Simulation summary

Within r2SCAN, Ce6S5Cl (space group C2/m) is found to have a heat of formation of -2.25 eV/atom.
Within r2SCAN, AlLa (space group Pbcm, No. 57) is found to have a hyperbolic spectral bandwidth Δ(ħω) of 0.00 eV and a mean imaginary part of the interband dielectric function from 800 to 2500 nm of 52.